AlH3I* + ZrI3* → ZrHI3* + AlH2I* on the Al-terminated D023 ZrAl3(110) surface by RPBE//rev-vdW-DF2 → transition-state energy relative to the separately adsorbed reactants 0.36 eV